Cs2ZrF6 (P-3m1), Ba on Cs's site
functional: r²SCAN with HSE06 band edges
remark: further charges may be stable
(+/0) defect level above the top of the valence band: 7.11 eV
(+/0) defect level below the bottom of the conduction band: 2.10 eV

Ca3ZrSi2O9 (P21/c), F on O's site, site 4e at 0.34 0.61 0.02
functional: r²SCAN with HSE06 band edges
(+/0) defect level above the top of the valence band: 5.31 eV
(+/0) defect level below the bottom of the conduction band: 1.02 eV
(0/-) defect level above the top of the valence band: 5.95 eV
(0/-) defect level below the bottom of the conduction band: 0.39 eV

NaTa3O8 (Ibam), Na on Ta's site, site 8j at 0.24 0.26 0
functional: HSE06
(+/-) defect level above the top of the valence band: 1.70 eV
(+/-) defect level below the bottom of the conduction band: 2.53 eV

ferroelectric SrBi2Nb2O9, Bi-on-Nb antisite (BiNb)
functional: HSE06
(0/2-) defect level above the top of the valence band: 2.07 eV
(0/2-) defect level below the bottom of the conduction band: 1.57 eV

Be2C (Fm-3m, #225), substitutional Cu impurity at the Be site (CuBe)
functional: r²SCAN with HSE06 band edges
(0/-) defect level above the top of the valence band: 0.05 eV
(0/-) defect level below the bottom of the conduction band: 1.86 eV

Pb2ZrTiO6 (R3m), Mo on Pb's site, site 3a at 0 0 0
functional: r²SCAN with HSE06 band edges
(4+/3+) defect level above the top of the valence band: 1.72 eV
(4+/3+) defect level below the bottom of the conduction band: 2.16 eV
(3+/2+) defect level above the top of the valence band: 1.95 eV
(3+/2+) defect level below the bottom of the conduction band: 1.93 eV
(3-/4-) defect level above the top of the valence band: 3.45 eV
(3-/4-) defect level below the bottom of the conduction band: 0.43 eV

Ca3BN3 (P4/mmm, #123), N-on-B antisite (NB)
functional: HSE06
remark: further charges may be stable
(0/-) defect level above the top of the valence band: 1.24 eV
(0/-) defect level below the bottom of the conduction band: 0.09 eV

klebelsbergite (Sb4O4(SO4)(OH)2), substitutional F impurity at the O site (FO), on the 4a site, fractional coordinates 0.12, 0.49, 0.59
functional: HSE06
remark: further charges may be stable
(+/-) defect level above the top of the valence band: 3.13 eV
(+/-) defect level below the bottom of the conduction band: 1.52 eV

cubic GaAs, substitutional Si impurity at the As site adjacent to a substitutional Cu impurity at the Ga site (SiAs–CuGa)
functional: HSE06
remark: Cu_Ga–Si_As can rearrange into a lower defect
(-/2-) defect level above the top of the valence band: 0.72 eV
(-/2-) defect level below the bottom of the conduction band: 0.63 eV
(2-/3-) defect level above the top of the valence band: 1.34 eV
(2-/3-) defect level below the bottom of the conduction band: 0.01 eV

stannite-type CuZn2GaSe4, substitutional F impurity at the Se site (FSe)
functional: r²SCAN with HSE06 band edges
(+/-) defect level above the top of the valence band: 1.32 eV
(+/-) defect level below the bottom of the conduction band: 0.48 eV

Sr(SCN)2 (C2/c), S on N's site
functional: r²SCAN with HSE06 band edges
(+/0) defect level above the top of the valence band: 2.31 eV
(+/0) defect level below the bottom of the conduction band: 2.70 eV
(0/-) defect level above the top of the valence band: 3.29 eV
(0/-) defect level below the bottom of the conduction band: 1.72 eV
(-/2-) defect level above the top of the valence band: 3.43 eV
(-/2-) defect level below the bottom of the conduction band: 1.58 eV

LaCuHf2N4 (Cmcm, #63), vacant Cu site (VCu)
functional: r²SCAN with HSE06 band edges
(0/-) defect level above the top of the valence band: 0.00 eV
(0/-) defect level below the bottom of the conduction band: 1.00 eV

Ag4HgGe2S7 (Cc, #9), substitutional La impurity at the Hg site (LaHg)
functional: HSE06
remark: further charges may be stable
(+/-) defect level above the top of the valence band: 1.54 eV
(+/-) defect level below the bottom of the conduction band: 0.09 eV

LiNbO3-type MgTiO3 (R3c, #161), substitutional Al impurity at the Mg site (AlMg)
functional: HSE06
remark: further charges may be stable
(+/0) defect level above the top of the valence band: 4.20 eV
(+/0) defect level below the bottom of the conduction band: 0.91 eV

wurtzite-kesterite Cu2ZnSiS4, substitutional Li impurity at the Zn site (LiZn)
functional: r²SCAN with HSE06 band edges
(0/-) defect level above the top of the valence band: 0.17 eV
(0/-) defect level below the bottom of the conduction band: 2.88 eV

GeTa2O6 (Cc, #9), interstitial Ge (Ge_i)
functional: HSE06
(4+/2+) defect level above the top of the valence band: 1.50 eV
(4+/2+) defect level below the bottom of the conduction band: 1.80 eV

bixbyite In2O3 (Ia-3), C on O's site next to interstitial H
functional: r2SCAN
remark: the host may rearrange around C_O–H_i(+3)
(3+/+) defect level above the top of the valence band: 1.39 eV

Sr5Mo2N7 (P-1), interstitial H
functional: DD-RSH-CAM
(+/-) defect level above the top of the valence band: 1.43 eV
(+/-) defect level below the bottom of the conduction band: 1.23 eV

Mg2SnSiP4 (I-4), As on Si's site
functional: r²SCAN with HSE06 band edges
(+/0) defect level above the top of the valence band: 1.59 eV
(+/0) defect level below the bottom of the conduction band: 0.75 eV
(0/-) defect level above the top of the valence band: 2.02 eV
(0/-) defect level below the bottom of the conduction band: 0.33 eV

chalcopyrite Ga0.5Al0.5P, interstitial P (P_i)
functional: r²SCAN with HSE06 band edges
remark: further charges may be stable
(0/-) defect level above the top of the valence band: 1.36 eV
(0/-) defect level below the bottom of the conduction band: 0.92 eV

Ga2GeSe (I-42d, #122), substitutional Fe impurity at the Ga site (FeGa)
functional: HSE06
(0/-) defect level above the top of the valence band: 0.61 eV
(0/-) defect level below the bottom of the conduction band: 0.59 eV

LiGeBO4 (I-4), B vacancy
functional: HSE06
remark: further charges may be stable
(3+/+) defect level above the top of the valence band: 0.40 eV
(3+/+) defect level below the bottom of the conduction band: 6.38 eV
(+/0) defect level above the top of the valence band: 2.65 eV
(+/0) defect level below the bottom of the conduction band: 4.14 eV
(0/-) defect level above the top of the valence band: 2.79 eV
(0/-) defect level below the bottom of the conduction band: 3.99 eV

CaFe2O4-type SrSc2O4, vacant Sr site (VSr)
functional: r²SCAN with HSE06 band edges
(-/2-) defect level above the top of the valence band: 1.05 eV
(-/2-) defect level below the bottom of the conduction band: 4.10 eV

ZrOTe (P4/nmm, #129), H interstitial (H_i)
functional: HSE06
(+/-) defect level above the top of the valence band: 0.41 eV
(+/-) defect level below the bottom of the conduction band: 0.88 eV

Ba2P2S6 (P2_1/c, #14), substitutional N impurity at the S site (NS), 4e site (0.14, 0.21, 0.96)
functional: HSE06
(+/0) defect level above the top of the valence band: 1.00 eV
(+/0) defect level below the bottom of the conduction band: 3.30 eV
(0/-) defect level above the top of the valence band: 1.32 eV
(0/-) defect level below the bottom of the conduction band: 2.98 eV

SrBe2N2 (I4/mcm, #140), substitutional C impurity at the N site (CN)
functional: r²SCAN with HSE06 band edges
(+/0) defect level above the top of the valence band: 0.76 eV
(+/0) defect level below the bottom of the conduction band: 2.31 eV
(0/-) defect level above the top of the valence band: 1.98 eV
(0/-) defect level below the bottom of the conduction band: 1.08 eV

TbBi2O4Br (P4/mmm), Bi on Tb's site
functional: HSE06
remark: further charges may be stable; 4f levels left out
(2+/0) defect level above the top of the valence band: 0.44 eV
(2+/0) defect level below the bottom of the conduction band: 1.84 eV

PtIn6Ge2O9 (Fm-3m, #225), interstitial O (O_i)
functional: HSE06
(3+/2+) defect level above the top of the valence band: 0.14 eV
(3+/2+) defect level below the bottom of the conduction band: 2.40 eV
(2+/+) defect level above the top of the valence band: 0.78 eV
(2+/+) defect level below the bottom of the conduction band: 1.77 eV
(+/0) defect level above the top of the valence band: 0.85 eV
(+/0) defect level below the bottom of the conduction band: 1.70 eV

anti-Ruddlesden-Popper Ca4Sb2O, substitutional La impurity at the Ca site (LaCa), 4e site (0, 0, 0.17)
functional: r²SCAN+rVV10 with HSE06 band edges
(+/0) defect level above the top of the valence band: 1.53 eV
(+/0) defect level below the bottom of the conduction band: 0.01 eV

Ag2SiTe3 (Cc, #9), vacant Te site (VTe), on the 4a site, fractional coordinates 0.39, 0.42, 0.11
functional: HSE06
(0/-) defect level above the top of the valence band: 1.01 eV
(0/-) defect level below the bottom of the conduction band: 0.10 eV

Rb2Te3 (Pnma, #62), substitutional Sb impurity at the Te site (SbTe), 4c site (0.38, 0.25, 0.17)
functional: DD-RSH-CAM
(+/0) defect level above the top of the valence band: 0.12 eV
(+/0) defect level below the bottom of the conduction band: 1.51 eV
(0/-) defect level above the top of the valence band: 1.09 eV
(0/-) defect level below the bottom of the conduction band: 0.54 eV

BaGeF6 (R-3m), As on Ge's site
functional: r²SCAN with HSE06 band edges
(+/-) defect level above the top of the valence band: 5.25 eV
(+/-) defect level below the bottom of the conduction band: 3.31 eV